Calculated properties

When ScAlN2 (P4/mmm) is calculated with DFT (PBEsol), the volume per atom is 9.9 Å3/atom. We ran DFT (PBE) on $\mathrm{V_{Al}}^{×}$ (site 1 of 3) in monoclinic Ga$_4$Al$_3$As$_7$ (Cm) (42-site supercell, all Δμ = 0 relative to the elemental phases) and found that its formation enthalpy is 3.65 eV. When a trigonal Ag$_2$In$_3$(0001) slab (P$\bar{3}$m1) (17.5-Å-thick slab) is calculated with DFT (PBEsol) (remark: doubtful), the average DOS within approximately ±0.2 eV of the Fermi level is 0.343 states/eV per atom. When $\mathrm{V_{Ti}}^{×}$ (site 2 of 2) in orthorhombic NbTi$_3$O$_8$ (Cmmm) (calculated in a cell of 24 atoms) is calculated with DFT (PBEsol) (remark: doubtful: the average over energy may be far from the value at the Fermi level itself, and can even change the other way), the average DOS within approximately ±0.4 eV of the Fermi level is 0.515 states/eV per atom. As measured, RbH (Fm-3m) has a = 6.05 Å (rock salt) and a density of 2.59 g/cm³ (rock salt, X-ray density). When rock-salt RbH (Fm$\bar{3}$m) is calculated with DFT (PBEsol), the cell length a is 5.927 angstrom, the volumetric mass density is 2.759 g/cm3, the nearest-neighbor distance averaged over all atoms is 2.963 angstrom and the average distance from Rb to its 6 nearest neighbors is 2.963 angstrom. When $\mathrm{As_{In}}^{×}$ (site 1 of 2) in rhombohedral In$_2$GaAlAs$_4$ (R3m) (calculated in a cell of 32 atoms) is calculated with r2SCAN meta-GGA, the mean outward relaxation of the nearest neighbours around the defect is -0.003 angstrom and the max. displacement of host atoms is 0.037 angstrom. We ran DFT-LDA on LaYGeI2 (R3m) and found that its volume per atom is 32.9 Å3/atom. When a monoclinic Mg$_5$ZnO$_6$(1 0 0) slab (C2/m) (19.0-Å-thick slab) is calculated with RPBE, the theoretical bandgap energy is 3.55 eV. We ran DFT (PBEsol) on an orthorhombic CsSrBr$_3$(0 0 1) slab (Pnma) (4.0-Å-thick slab) and found that its VBM depth below vacuum is 6.08 eV. We ran DFT (PBE) on orthorhombic FeCoB$_2$ (Amm2) and found that its cell length a is 3.002 angstrom, its unit-cell parameter b is 2.869 angstrom, its unit-cell edge length c is 7.311 angstrom, its volumetric mass density is 7.194 g/cm3, its nearest-neighbor distance averaged over all atoms is 1.967 angstrom and its minimum atomic pair distance r$_{min}$ is 1.836 angstrom. When the (110) surface of ZrTiSi4 (F222) (8.6 Å film) is calculated with DFT (PBE), the γ$_{surf}$ is 1.98 J m-2. When $\mathrm{C_{N}}$ (site 3 of 4) in monoclinic Y$_6$ScAlN$_8$ (C2/m) (with 12.5% carbon) is calculated with r2SCAN meta-GGA, the theoretical energy separation between the highest filled and lowest empty states is 0.170 eV. We ran PBE+D3(BJ) on monoclinic NbW$_3$Se$_3$STe$_4$ (Pm) and found that its formation energy referenced to the Pm phases of NbW$_3$Se$_4$Te$_4$ and NbW$_3$S$_4$Te$_4$ is 3.152 meV atom⁻¹. We ran HSE06@PBE on a 2D sheet of hexagonal MoSeTe (P6$_3$mc) (1 ML) (remark: doubtful) and found that its VBM depth below vacuum is 4.89 eV. When orthorhombic WTe$_2$ (Pmn2$_1$) is calculated with r2SCAN meta-GGA, the average DOS within approximately ±0.4 eV of the Fermi level is 0.245 states/eV per atom. We ran DFT (PBE) on a hexagonal MnSb(10$\bar{1}$0) slab (10.6-Å-thick slab) and found that its average DOS within approximately ±0.2 eV of the Fermi level is 0.555 states/eV per atom, its near-E$_F$ spin polarization is 6.40 % and its largest local magnetic moment (spin contribution) is 3.424 μB. We ran MACE-MPA-0 (machine-learned potential) on the (010) surface of BaSrRh4Ge4 (C2/m) (6.3 Å film) and found that its γ$_{surf}$ is 1.10 J m-2. We ran DFT (PBE) on monoclinic Fe$_4$NiPd$_3$B$_8$ (Cm) and found that its volumetric mass density is 8.082 g/cm3, its nearest-neighbor distance averaged over all atoms is 1.982 angstrom, its cell length a is 8.132 angstrom, its unit-cell parameter b is 6.280 angstrom, its unit-cell edge length c is 5.535 angstrom and its β (conventional cell) is 90.56 °. We ran DFT (PBE) on $\mathrm{Cl_{S}}$ in trigonal CdS (P$\bar{3}$m1) (1/18 substitution) and found that its cell length a is 3.887 angstrom, its unit-cell edge length c is 6.537 angstrom, its mean distance between the dopant and its 6 nearest neighbours is 2.935 angstrom and its relative change in volume per atom is 1.142 %. When $\mathrm{C_{N}}$ (site 4 of 4) in monoclinic YSc$_2$N$_3$ (P2/m) (1/12 substitution) is calculated with MACE-MPA-0+D3(BJ) (machine-learned potential), the substitutional energy is 3.58 eV. We ran DFT (PBE) on neutral K on the Rb site in RbKTiCl6 (F-43m, #216) (36 atoms per supercell, pure elements as reference) (remark: doubtful: it includes the strain energy of another functional's geometry) and found that its formation enthalpy is 0.04 eV. When Sb substituting for Ge in Ti4Si3Ge (Fmmm) (1 in 4) is calculated with DFT (PBE), the cell length a is 7.298 angstrom, the unit-cell parameter b is 7.593 angstrom, the unit-cell edge length c is 8.869 angstrom, the mean distance between the dopant and its 12 nearest neighbours is 2.883 angstrom and the relative change in volume per atom is 2.548 %. When $\mathrm{O_{N}}$ (site 4 of 4) in trigonal ordered W$_{0.5}$Mo$_{0.5}$N (P3m1) (with 25% oxygen) is calculated with r2SCAN meta-GGA, the average DOS within approximately ±0.4 eV of the Fermi level is 0.435 states/eV per atom. When a rhombohedral ScAlO$_3$(11$\bar{2}$0) slab (R3c) (10.2-Å-thick slab) is calculated with DFT (PBE), the electron affinity χ is 2.77 eV. When $\mathrm{V_{C}}^{×}$ in calcite-type ZnCO$_3$ (40-site supercell, all Δμ = 0 relative to the elemental phases) is calculated with MACE-MPA-0+D3(BJ) (machine-learned potential), the formation enthalpy is 9.09 eV. We ran r²SCAN+SOC on a 2D sheet of ordered MoS$_{1.5}$Se$_{0.5}$ and found that its electron affinity χ is 4.28 eV. We ran DFT (PBEsol) on monoclinic NbTiO$_4$ (Cm) and found that its ΔE$_f$ is -2.83 eV/atom. We ran DFT (PBEsol) on a neutral O vacancy in MnP2O6 (P-31m) (27-atom cell) and found that its max. displacement of host atoms is 0.173 angstrom. We ran RPBE on $\mathrm{V_{Mg}}^{×}$ (5-fold site) in monoclinic Mg$_4$SnSiO$_8$ (P2/m) (calculated in a cell of 28 atoms) and found that its total magnetization of the cell is 2 μB and its largest local magnetic moment (spin contribution) is 0.463 μB. When a tetragonal In$_2$GaAs$_3$(1 0 0) slab (I$\bar{4}$m2) (6.3-Å-thick slab) is calculated with DFT-LDA, the electron affinity χ is 4.87 eV. When a 2H-SiC(10$\bar{1}$0) slab (H-passivated thin film, t = 13.3 Å) is calculated with DFT (PBE), the electron affinity χ is 2.34 eV. When tetragonal Ir$_2$NiSi$_6$ (I4/mmm) is calculated with DFT (PBEsol), the theoretical bandgap energy is 0.00 eV.